First-principles data

ordered Ta0.5Nb0.5O2 (#65), at a pressure of 8 GPa by PBE -> a-axis length 6.961 Å, length of lattice vector b 6.969 Å, c-axis lattice parameter 2.871 Å, crystal density 8.056 g cm⁻³, nearest-neighbor distance averaged over all atoms 2.003 Å, shortest Nb nearest-neighbour distance 2.013 Å